Task: estimate the GFN1-xTB (tight binding) result for orthorhombic Ti₈CN₇ in #65 (+1% biaxial strain in the (001) plane).
Answer: volume per atom 9 Å^3/atom